| compound | symmetry | case | measured | theory | remark | result |
|---|---|---|---|---|---|---|
| alpha-SnO | - | 2D form, 3 layers | SnO (P4/nmm): ionisation energy = 4.65 eV (film, p-type, measured in air, photoelectron spectroscopy in air) | GGA-PBEsol | - | VBM depth below vacuum 4.39 eV |
| Cu | Fm-3m | (110) surface, 7.5 Å film | - | r²SCAN+rVV10 | doubtful | electronic density of states near the Fermi level (within about 0.2 eV) 0.315 states/eV per atom |
| hafnium zirconium selenide HfZrSe<sub>4</sub> | P-3m1 | - | - | PBE+D3(BJ) | - | unit cell dimension a 3.728 Å; lattice parameter c 12.12 Å |
| Cd<sub>3</sub>S<sub>2</sub>Te | I-4m2 | - | - | MACE-MPA-0 (machine-learned potential) | - | maximum zone-centre vibrational frequency of the computational cell 255.8 cm^-1 |